According to LDA, magnesium gallium selenide (MgGa2Se4) in P-42m, #111 (remark: doubtful) has a mh* (harmonic average over directions) of 0.822 mₑ. According to r²SCAN, C2H7N3O2 in P-1, #2 has a mh* (harmonic average over directions) of 3.831 mₑ.